Relaxed structures from a DFT study of In on Hf's site near the interface of amorphous HfO2 on amorphous InGa3Zn2O8

They can include metastable forms and reference structures, such as a clean host or a free molecule. Learned potentials proposed many of the starting structures, and made any amorphous part.

A periodic cell (Ga30Hf39In11O160Zn20, charge -1), relaxed in r2SCAN:
260
Lattice="11 0 0 0 11 0 0 0 25.96" pbc="T T T"
O 6.272 8.349 0.017
Ga 0.85 4.808 0.212
O 0.613 1.312 0.379
Ga 1.805 9.323 0.549
O 4.502 5.716 0.749
O 4.261 10.976 0.668
O 0.539 8.011 0.801
O 3.448 8.435 0.917
Zn 4.748 1.877 0.983
O 10.253 5.798 0.968
In 9.701 2.428 1.081
O 7.665 9.944 1.331
Zn 7.252 0.841 1.696
O 1.823 5.501 1.685
O 7.175 5.853 1.703
Zn 7.082 7.953 1.79
In 9.773 9.815 1.805
O 1.035 10.348 1.921
Ga 1.396 1.294 2.114
O 6.202 2.617 2.135
Zn 5.698 4.569 2.085
Ga 4.502 9.766 2.09
O 3.152 2.028 2.185
Ga 0.496 6.766 2.269
O 9.052 7.787 2.309
O 0.587 3.045 2.364
O 9.337 0.848 2.451
Ga 8.889 5.591 2.518
In 3.459 6.774 2.463
O 8.88 3.705 2.563
Zn 2.639 3.844 2.703
O 5.243 8.082 2.857
O 5.758 0.063 2.984
O 1.689 7.85 3.166
O 4.236 4.924 3.386
O 3.339 10.153 3.47
Zn 7.531 2.84 3.626
O 10.576 5.8 3.569
Zn 4.032 1 3.714
Ga 1.491 9.666 3.714
Ga 0.176 4.077 3.873
O 1.181 0.769 4.038
O 10.323 9.65 3.96
O 8.149 6.091 4.247
In 10.096 0.812 4.472
In 9.096 7.958 4.473
Ga 6.769 10.675 4.452
O 1.901 4.302 4.559
Ga 5.483 7.907 4.704
O 7.138 8.913 4.678
O 8.023 1.038 4.878
O 3.483 6.954 4.872
O 10.269 2.974 5.024
O 6.561 3.595 5.064
Ga 3.453 5.107 5.158
O 3.659 1.949 5.289
Ga 7.214 5.212 5.514
O 1.666 9.397 5.586
O 5.9 6.461 5.72
O 5.897 0.297 5.947
In 1.9 1.177 6.041
Ga 2.818 8.111 6.12
Zn 5.023 2.941 6.156
O 4.631 8.75 6.318
O 9.801 7.916 6.43
O 10.837 0.312 6.498
Ga 7.473 1.197 6.725
Zn 0.087 9.312 6.722
Ga 10.47 3.442 6.787
O 4.049 4.581 6.826
Ga 4.812 10.432 7.114
O 8.021 5.206 7.185
O 10.623 5.19 7.249
O 1.016 2.587 7.35
O 3.101 0.018 7.442
Zn 5.7 7.275 7.412
O 6.304 2.386 7.532
O 9.075 2.365 7.498
Ga 9.176 6.632 7.597
O 2.113 7.537 7.718
O 8.343 10.81 7.681
Ga 9.954 0.705 8.104
Zn 0.983 5.984 8.241
O 7.47 7.655 8.186
In 7.676 3.696 8.641
O 0.554 9.818 8.638
O 5.852 10.412 8.603
Ga 4.199 4.751 8.754
Ga 7.513 9.452 8.765
O 4.586 6.784 8.892
Zn 1.776 2.688 9.036
Ga 2.314 10.398 8.993
O 3.772 2.948 9.127
Zn 5.493 1.673 9.168
O 10.286 6.938 9.176
O 5.986 4.734 9.472
O 2.429 5.554 9.547
Ga 2.923 7.499 9.463
O 3.533 9.266 9.821
O 10.041 1.028 9.902
O 1.986 0.851 10.01
Ga 10.794 8.736 9.966
O 9.017 9.335 9.957
O 7.203 2.175 10.051
In 6.403 6.675 10.177
O 8.809 4.365 10.291
O 6.483 8.829 10.441
O 1.399 7.87 10.614
O 4.845 0.805 10.706
Ga 9.636 5.934 10.67
Ga 5.061 10.011 10.736
O 1.278 3.236 10.819
Ga 8.448 1.112 10.872
Zn 0.511 0.449 11.143
In 3.35 2.122 11.216
O 8.237 6.948 11.213
Ga 1.937 4.977 11.346
Ga 8.068 8.871 11.557
Zn 7.498 3.597 11.67
O 3.607 4.165 11.656
O 0.065 5.381 11.673
O 0.013 9.618 11.799
O 5.191 6.755 11.913
O 7.801 10.753 11.896
In 10.551 3.166 12.192
O 8.743 2.254 12.26
Ga 4.85 5.101 12.544
Ga 1.162 8.145 12.493
O 5.14 9.833 12.642
O 2.146 6.358 12.816
O 3.021 1.023 12.93
O 0.216 1.215 12.892
O 6.257 4.035 12.991
Zn 5.847 8.037 13.241
O 7.71 8.526 13.334
Zn 10.154 10.542 13.394
O 1.247 3.67 13.543
O 10.684 7.501 13.461
Zn 3.575 10.259 13.645
O 9.641 4.458 13.71
In 6.864 0.064 13.802
Hf 0.29 5.585 13.891
O 2.304 8.695 13.924
Hf 1.762 1.863 14.22
O 4.293 5.197 14.348
Zn 9.05 7.742 14.526
O 5.717 1.833 14.705
Hf 3.226 6.915 14.683
O 8.713 10.796 14.672
O 5.008 7.807 14.944
Hf 5.609 3.832 15.051
O 0.218 10.48 15.053
O 8.804 2.376 15.366
O 1.709 5.734 15.386
O 5.721 10.374 15.446
O 2.982 10.888 15.43
O 3.211 2.65 15.536
O 7.129 5.03 15.611
O 10.142 6.038 15.632
Hf 9.027 4.252 15.711
O 0.677 1.812 15.928
Hf 9.836 0.848 16.049
O 7.966 7.925 16.104
Hf 1.514 9.486 16.144
Hf 4.559 0.966 16.167
Hf 6.114 8.717 16.549
O 2.746 7.769 16.56
O 0 8.113 16.792
O 10.963 4.041 16.958
O 5.398 3.789 17.068
Hf 0.667 6.187 17.083
Hf 1.831 2.963 17.203
O 9.9 10.366 17.537
O 5.393 7.061 17.572
O 5.901 1.099 17.677
O 8.434 4.276 17.685
Hf 6.785 5.504 17.81
Hf 9.111 8.45 17.757
O 3.44 1.798 17.925
O 9.489 1.794 17.921
O 2.036 10.163 17.889
O 2.15 4.819 18.048
O 4.861 9.605 18.04
O 7.387 9.552 18.005
Hf 3.618 8.012 18.466
O 1.005 1.873 18.723
O 8.165 6.787 18.664
Hf 10.029 3.595 18.829
Hf 5.231 2.75 18.854
O 10.709 5.718 18.873
O 1.611 7.477 18.988
Hf 9.983 0.391 19.268
Hf 6.338 10.841 19.264
Hf 2.584 0.477 19.364
O 6.008 4.682 19.445
O 10.089 8.372 19.567
O 3.793 6.416 19.726
O 6.87 2.023 19.836
Hf 1.728 5.587 19.948
O 4.562 0.879 20.041
O 3.15 9.378 20.119
O 8.799 4.471 20.21
O 8.293 10.749 20.155
O 0.695 10.751 20.197
O 0.638 3.918 20.378
Hf 9.411 6.434 20.411
O 9.749 2.062 20.505
O 4.104 3.388 20.451
Hf 0.914 8.734 20.529
O 6.081 9.677 20.994
O 2.3 1.56 21.202
Hf 4.71 5.256 21.194
Hf 7.635 3.183 21.277
O 0.365 6.751 21.272
O 8.015 7.627 21.316
Hf 0.489 2.277 21.516
O 2.613 5.535 21.775
Hf 8.064 9.565 21.828
Hf 4.303 8.983 21.883
O 10.223 9.427 21.946
Hf 4.169 1.956 22.011
O 6.619 4.836 21.981
O 5.255 7.12 22.043
O 2.228 8.39 22.184
O 9.109 5.639 22.44
O 6.193 2.091 22.514
O 4.166 10.907 22.534
O 4.216 3.93 22.915
Hf 7.213 6.607 22.931
O 8.664 2.769 22.983
O 0.428 3.443 23.138
Hf 1.587 6.706 23.087
O 0.378 0.9 23.244
O 7.199 8.634 23.523
O 8.63 10.717 23.504
Hf 10.622 10.115 23.745
Hf 9.614 4.359 23.893
O 3.143 1.68 24.041
O 0.27 8.158 23.969
O 4.255 8.881 24.027
Hf 7.076 2.161 24.399
O 3.077 6.325 24.419
O 0.287 5.753 24.537
O 5.776 5.913 24.476
Hf 3.893 10.825 24.562
O 6.04 0.267 24.69
Hf 1.235 2.15 24.652
O 8.48 6.476 24.712
Hf 4.112 4.444 24.79
O 1.899 10.249 24.948
O 8.007 3.872 25.104
Hf 7.465 9.919 25.157
O 5.396 2.971 25.403
Hf 10.159 7.321 25.41
Hf 4.622 7.412 25.356
O 10.652 3.47 25.533
O 2.306 3.788 25.487
O 9.574 9.38 25.528
Zn 7.177 5.439 25.814
O 8.183 1.236 25.886

A periodic cell (Ga30Hf39In11O160Zn20, net moment 1 μB), relaxed in r2SCAN:
260
Lattice="11 0 0 0 11 0 0 0 25.96" pbc="T T T"
O 6.264 8.393 0.016
Ga 0.864 4.842 0.188
O 0.629 1.335 0.388
Ga 1.805 9.362 0.552
O 4.511 5.738 0.743
O 4.28 10.986 0.67
O 0.48 8.099 0.852
O 3.435 8.451 0.914
Zn 4.771 1.886 0.981
O 10.272 5.836 0.953
In 9.741 2.435 1.095
O 7.698 9.956 1.318
Zn 7.285 0.845 1.709
O 1.827 5.515 1.675
O 7.177 5.854 1.706
Zn 7.074 7.964 1.778
In 9.793 9.797 1.813
O 1.062 10.376 1.948
Ga 1.413 1.298 2.129
O 6.214 2.619 2.148
Zn 5.701 4.571 2.062
Ga 4.502 9.768 2.092
O 3.165 2.031 2.183
Ga 0.506 6.779 2.27
O 9.015 7.774 2.341
O 0.6 3.04 2.387
O 9.349 0.847 2.464
Ga 8.892 5.609 2.523
In 3.469 6.763 2.457
O 8.901 3.72 2.562
Zn 2.63 3.845 2.702
O 5.234 8.074 2.859
O 5.778 0.053 2.986
O 1.714 7.851 3.164
O 4.242 4.898 3.383
O 3.36 10.159 3.493
Zn 7.546 2.862 3.62
O 10.587 5.804 3.564
Zn 4.064 1.011 3.699
Ga 1.516 9.661 3.729
Ga 0.165 4.076 3.886
O 10.316 9.631 3.978
O 1.181 0.76 4.068
O 8.17 6.043 4.287
In 10.09 0.788 4.488
In 9.063 7.943 4.487
Ga 6.751 10.642 4.47
O 1.897 4.28 4.574
Ga 5.452 7.868 4.71
O 7.102 8.878 4.707
O 8.023 0.975 4.92
O 3.485 6.907 4.876
O 10.252 2.957 5.028
O 6.627 3.529 5.131
Ga 3.47 5.056 5.165
O 3.688 1.972 5.265
Ga 7.22 5.179 5.55
O 1.639 9.337 5.597
O 5.887 6.413 5.715
O 5.878 0.248 5.98
In 1.909 1.239 6.013
Ga 2.773 8.037 6.121
Zn 5.057 2.901 6.174
O 9.752 7.895 6.45
O 4.59 8.695 6.353
O 10.814 0.319 6.541
Ga 7.458 1.14 6.746
Zn 0.027 9.312 6.673
Ga 10.448 3.393 6.794
O 4.067 4.524 6.848
Ga 4.755 10.387 7.117
O 1.049 2.631 7.33
O 10.554 5.143 7.269
O 7.954 5.186 7.267
O 3.053 0.035 7.4
Zn 5.665 7.223 7.407
O 9.07 2.318 7.542
O 6.296 2.324 7.592
Ga 9.142 6.605 7.611
O 2.057 7.424 7.699
O 8.303 10.764 7.748
Ga 9.922 0.633 8.172
Zn 0.955 5.871 8.247
O 7.418 7.639 8.206
O 0.436 9.796 8.639
O 5.779 10.419 8.642
In 7.696 3.618 8.677
Ga 4.209 4.667 8.778
Ga 7.476 9.414 8.818
O 4.563 6.668 8.888
Ga 2.217 10.342 8.895
Zn 1.785 2.633 9.027
Zn 5.462 1.581 9.202
O 3.795 2.852 9.162
O 10.234 6.881 9.199
Ga 2.872 7.395 9.433
O 6.009 4.634 9.569
O 2.397 5.452 9.568
O 3.483 9.183 9.573
O 1.969 0.768 9.983
O 9.938 1.002 9.988
Ga 10.757 8.672 9.988
O 8.982 9.301 10.046
O 7.169 2.059 10.09
In 6.354 6.637 10.175
O 8.87 4.179 10.406
O 6.456 8.812 10.453
O 1.376 7.819 10.594
Ga 4.923 9.903 10.604
Ga 9.59 5.86 10.673
O 4.843 0.729 10.786
O 1.212 3.143 10.784
Ga 8.351 0.953 10.988
Zn 0.486 0.41 11.118
O 8.184 6.867 11.18
In 3.291 2.02 11.255
Ga 1.882 4.845 11.388
Zn 7.296 3.499 11.589
Ga 8.012 8.817 11.627
O 3.574 4.061 11.683
O 0.01 5.305 11.678
O 0.068 9.576 11.823
O 5.105 6.722 11.868
In 10.348 3.134 12.081
O 7.774 10.648 12.119
O 8.445 2.137 12.431
O 4.614 9.445 12.373
Ga 4.761 5.09 12.541
Ga 1.149 8.047 12.488
O 0.027 1.248 12.796
O 2.122 6.307 12.812
O 2.875 0.927 12.961
O 6.264 4.154 12.98
Zn 5.726 8.075 13.164
O 7.627 8.222 13.331
O 1.242 3.649 13.399
O 10.612 7.405 13.396
Zn 10.308 10.415 13.435
Zn 3.525 10.216 13.663
O 9.678 4.26 13.792
Hf 0.268 5.509 13.88
O 2.154 8.628 14.012
In 7.359 0.793 14.057
Hf 1.569 1.846 14.166
O 4.3 5.25 14.371
Zn 8.997 7.531 14.566
O 5.674 2.029 14.701
Hf 3.185 6.937 14.715
O 8.946 10.623 14.752
O 4.941 7.941 14.926
O 0.539 10.806 15.011
Hf 5.723 4.004 15.055
O 5.983 10.57 15.305
O 8.527 2.212 15.381
O 1.674 5.686 15.374
O 3.037 2.463 15.517
O 3.237 10.61 15.53
O 7.294 5.086 15.61
O 10.09 5.984 15.608
O 0.44 2.136 15.833
Hf 9.1 4.118 15.8
Hf 9.903 0.853 16.098
Hf 4.591 0.986 16.123
O 7.954 7.913 16.139
Hf 1.539 9.489 16.165
Hf 6.157 8.873 16.439
O 2.708 7.718 16.588
O 10.983 8.121 16.702
O 5.388 3.942 17.037
O 10.943 4.124 17.041
Hf 0.667 6.21 17.078
Hf 1.824 2.995 17.172
O 5.45 7.18 17.535
O 10.117 10.391 17.51
O 5.935 1.209 17.626
O 8.429 4.288 17.729
Hf 9.128 8.511 17.742
Hf 6.833 5.63 17.801
O 9.501 1.83 17.911
O 3.478 1.879 17.916
O 4.925 9.71 17.948
O 7.478 9.706 17.906
O 2.112 10.132 17.901
O 2.168 4.843 18.02
Hf 3.674 8.082 18.437
O 1.028 1.822 18.621
O 8.221 6.862 18.676
Hf 5.265 2.845 18.808
Hf 10.041 3.646 18.892
O 10.738 5.773 18.902
O 1.645 7.524 18.982
Hf 6.391 10.941 19.224
Hf 10.054 0.426 19.264
Hf 2.655 0.515 19.338
O 6.054 4.778 19.421
O 10.126 8.444 19.546
O 3.828 6.468 19.684
O 6.904 2.1 19.805
Hf 1.767 5.632 19.924
O 4.617 0.935 20.009
O 3.233 9.426 20.098
O 8.342 10.808 20.128
O 0.759 10.798 20.202
O 0.706 3.923 20.342
O 8.844 4.533 20.267
O 4.169 3.444 20.436
Hf 9.451 6.506 20.439
O 9.827 2.093 20.481
Hf 0.959 8.779 20.513
O 6.121 9.74 20.934
O 2.355 1.609 21.157
Hf 4.738 5.322 21.174
Hf 7.623 3.247 21.286
O 0.397 6.798 21.27
O 8.04 7.684 21.32
Hf 0.545 2.299 21.524
O 2.65 5.591 21.75
Hf 8.082 9.629 21.81
Hf 4.355 9.043 21.865
O 10.246 9.466 21.937
Hf 4.208 2.008 21.999
O 6.637 4.897 21.98
O 5.283 7.177 22.023
O 2.271 8.439 22.155
O 6.225 2.137 22.51
O 9.133 5.72 22.487
O 4.221 10.96 22.527
O 8.702 2.799 22.947
O 4.238 3.97 22.902
Hf 7.227 6.673 22.946
O 0.476 3.472 23.132
Hf 1.622 6.761 23.075
O 0.414 0.933 23.235
O 7.167 8.71 23.488
O 8.648 10.763 23.492
Hf 10.643 10.152 23.737
Hf 9.661 4.367 23.863
O 3.17 1.716 24.03
O 0.325 8.207 23.977
O 4.261 8.919 24.019
Hf 7.105 2.203 24.406
O 3.089 6.352 24.413
O 0.303 5.789 24.516
O 5.782 5.958 24.469
Hf 3.923 10.861 24.56
O 6.066 0.314 24.701
Hf 1.267 2.168 24.665
O 8.449 6.626 24.747
Hf 4.133 4.474 24.782
O 8.022 3.947 25.043
O 1.92 10.303 24.959
Hf 7.483 9.945 25.145
O 5.423 3.007 25.409
Hf 10.181 7.355 25.395
Hf 4.62 7.451 25.354
O 10.668 3.493 25.528
O 2.324 3.816 25.479
O 9.587 9.418 25.501
Zn 7.199 5.494 25.804
O 8.206 1.299 25.898

A periodic cell (Ga30Hf39In11O160Zn20, charge -1), relaxed in r2SCAN:
260
Lattice="11 0 0 0 11 0 0 0 25.96" pbc="T T T"
O 6.249 8.402 0.022
Ga 0.857 4.847 0.182
O 0.63 1.34 0.391
Ga 1.797 9.366 0.553
O 4.504 5.745 0.745
O 4.267 10.99 0.668
O 0.475 8.1 0.847
O 10.262 5.838 0.947
O 3.426 8.455 0.916
Zn 4.766 1.889 0.983
In 9.743 2.439 1.101
O 7.692 9.966 1.315
Zn 7.282 0.855 1.703
O 1.819 5.519 1.667
O 7.168 5.857 1.706
Zn 7.066 7.971 1.783
In 9.786 9.804 1.815
O 1.053 10.378 1.947
Ga 1.408 1.298 2.137
O 6.216 2.619 2.139
Zn 5.699 4.571 2.071
Ga 4.493 9.772 2.091
O 3.16 2.034 2.183
Ga 0.498 6.78 2.265
O 9.008 7.78 2.336
O 0.593 3.042 2.389
O 9.346 0.854 2.468
Ga 8.883 5.614 2.524
In 3.462 6.766 2.465
O 8.895 3.725 2.557
Zn 2.622 3.847 2.699
O 5.225 8.079 2.861
O 5.768 0.057 2.975
O 1.705 7.854 3.157
O 4.233 4.899 3.376
O 3.348 10.163 3.488
Zn 7.548 2.86 3.623
O 10.58 5.807 3.558
Zn 4.057 1.01 3.709
Ga 1.505 9.662 3.734
Ga 0.157 4.079 3.889
O 10.311 9.635 3.971
O 1.176 0.762 4.069
O 8.163 6.051 4.282
In 10.086 0.792 4.5
In 9.062 7.947 4.489
Ga 6.747 10.649 4.458
O 1.89 4.29 4.563
Ga 5.448 7.878 4.715
O 7.102 8.884 4.688
O 8.016 0.98 4.919
O 3.473 6.903 4.871
O 10.239 2.965 5.029
O 6.59 3.559 5.088
Ga 3.465 5.053 5.165
O 3.673 1.986 5.26
Ga 7.212 5.185 5.547
O 1.628 9.323 5.594
O 5.888 6.428 5.719
O 5.859 0.247 5.955
In 1.906 1.238 6.024
Ga 2.766 8.027 6.128
Zn 5.055 2.902 6.175
O 4.582 8.692 6.339
O 9.753 7.894 6.445
O 10.822 0.319 6.541
Zn 0.029 9.307 6.695
Ga 7.447 1.111 6.755
Ga 10.442 3.402 6.8
O 4.067 4.53 6.839
Ga 4.755 10.379 7.114
O 1.048 2.642 7.32
O 7.957 5.179 7.254
O 10.553 5.152 7.269
O 3.046 0.02 7.393
Zn 5.667 7.227 7.42
O 9.08 2.314 7.544
O 6.307 2.323 7.562
Ga 9.128 6.614 7.616
O 2.048 7.426 7.705
O 8.321 10.747 7.739
Ga 9.924 0.635 8.179
O 7.425 7.641 8.199
Zn 0.935 5.88 8.28
O 0.427 9.802 8.647
O 5.807 10.408 8.598
In 7.688 3.61 8.671
Ga 4.201 4.668 8.779
Ga 7.463 9.412 8.835
O 4.551 6.664 8.883
Ga 2.218 10.342 8.905
Zn 1.774 2.658 9.026
O 3.771 2.869 9.145
Zn 5.464 1.548 9.183
O 10.231 6.893 9.196
Ga 2.863 7.397 9.447
O 6.004 4.633 9.555
O 2.382 5.465 9.592
O 3.485 9.181 9.566
O 1.951 0.779 9.971
O 9.93 0.996 9.995
Ga 10.739 8.69 10.009
O 7.173 2.062 10.072
O 8.963 9.305 10.079
In 6.331 6.632 10.197
O 8.874 4.18 10.398
O 6.429 8.811 10.456
O 1.363 7.838 10.602
Ga 9.575 5.869 10.669
Ga 4.888 9.885 10.683
O 4.819 0.703 10.761
O 1.163 3.151 10.771
Ga 8.333 0.956 10.988
Zn 0.483 0.436 11.13
In 3.305 2.001 11.229
O 8.167 6.862 11.166
Ga 1.862 4.824 11.414
Zn 7.274 3.484 11.568
O 3.553 4.033 11.692
O 10.993 5.327 11.685
Ga 7.969 8.81 11.662
O 0.078 9.599 11.84
O 5.087 6.683 11.873
In 10.315 3.149 12.061
O 7.719 10.664 12.111
O 8.435 2.141 12.432
O 4.535 9.367 12.394
Ga 4.75 5.061 12.539
Ga 1.145 8.054 12.499
O 0.01 1.269 12.807
O 2.117 6.318 12.822
O 2.847 0.942 12.952
O 6.26 4.131 12.98
Zn 5.71 8.059 13.205
O 1.25 3.688 13.367
O 10.601 7.417 13.401
O 7.607 8.244 13.357
Zn 10.311 10.42 13.446
Zn 3.5 10.223 13.658
O 9.681 4.258 13.804
Hf 0.252 5.528 13.881
In 7.351 0.784 14.042
Hf 1.556 1.888 14.138
O 2.119 8.618 14.058
O 4.295 5.227 14.378
Zn 8.943 7.515 14.537
O 5.661 2.022 14.702
Hf 3.182 6.922 14.718
O 8.949 10.644 14.753
Hf 5.737 3.998 15.047
O 4.925 7.914 14.976
O 0.542 10.821 15.033
O 5.993 10.574 15.326
O 8.503 2.221 15.394
O 1.667 5.67 15.378
O 3.017 2.45 15.522
O 3.252 10.591 15.54
O 7.303 5.088 15.614
O 10.09 5.989 15.62
O 0.409 2.18 15.8
Hf 9.108 4.114 15.806
Hf 9.897 0.867 16.09
Hf 4.59 0.976 16.121
Hf 1.545 9.486 16.149
O 7.944 7.892 16.16
Hf 6.155 8.871 16.435
O 2.69 7.688 16.606
O 10.984 8.128 16.715
O 5.395 3.952 17.037
O 10.943 4.131 17.062
Hf 0.671 6.219 17.076
Hf 1.812 2.995 17.162
O 10.1 10.399 17.508
O 5.933 1.216 17.631
O 5.449 7.189 17.569
O 8.429 4.297 17.74
Hf 9.126 8.512 17.737
Hf 6.833 5.639 17.796
O 9.497 1.84 17.915
O 3.475 1.885 17.919
O 7.476 9.705 17.914
O 2.123 10.109 17.907
O 2.171 4.837 18.027
O 4.923 9.72 17.956
Hf 3.67 8.09 18.434
O 1.024 1.802 18.603
O 8.223 6.864 18.689
Hf 5.261 2.852 18.8
Hf 10.034 3.652 18.896
O 10.742 5.781 18.913
O 1.642 7.527 18.998
Hf 6.386 10.941 19.216
Hf 10.051 0.429 19.256
Hf 2.654 0.509 19.326
O 6.055 4.784 19.424
O 10.122 8.451 19.551
O 3.82 6.47 19.688
O 6.899 2.11 19.807
Hf 1.765 5.631 19.922
O 4.614 0.937 20.012
O 3.234 9.428 20.107
O 8.337 10.816 20.131
O 0.755 10.802 20.203
O 0.709 3.916 20.341
O 8.848 4.54 20.284
O 4.168 3.448 20.435
Hf 9.448 6.515 20.44
O 9.827 2.093 20.482
Hf 0.955 8.783 20.513
O 6.118 9.743 20.934
O 2.354 1.605 21.153
Hf 4.734 5.327 21.169
Hf 7.612 3.255 21.283
O 0.39 6.803 21.28
O 8.038 7.692 21.328
Hf 0.545 2.292 21.518
O 2.644 5.593 21.753
Hf 8.075 9.637 21.808
Hf 4.354 9.047 21.865
O 10.24 9.472 21.941
Hf 4.206 2.008 21.99
O 6.631 4.904 21.985
O 5.277 7.181 22.025
O 2.266 8.445 22.161
O 6.22 2.141 22.514
O 9.124 5.731 22.506
O 4.224 10.963 22.531
O 8.697 2.796 22.942
O 4.233 3.97 22.902
Hf 7.218 6.682 22.951
O 0.475 3.468 23.128
Hf 1.617 6.766 23.072
O 0.41 0.934 23.236
O 7.144 8.724 23.484
O 8.641 10.766 23.495
Hf 10.637 10.155 23.738
Hf 9.663 4.357 23.851
O 3.164 1.716 24.03
O 0.317 8.21 23.978
O 4.251 8.922 24.023
Hf 7.1 2.212 24.406
O 3.08 6.354 24.416
O 0.292 5.791 24.512
O 5.772 5.964 24.471
Hf 3.916 10.863 24.561
O 6.063 0.321 24.71
Hf 1.265 2.167 24.665
Hf 4.128 4.479 24.778
O 8.422 6.672 24.762
O 8.016 3.966 25.027
O 1.912 10.306 24.958
Hf 7.476 9.946 25.143
O 5.418 3.013 25.409
Hf 10.172 7.359 25.394
Hf 4.609 7.453 25.359
O 10.662 3.495 25.526
O 2.318 3.82 25.475
O 9.583 9.428 25.503
Zn 7.195 5.504 25.804
O 8.209 1.317 25.895
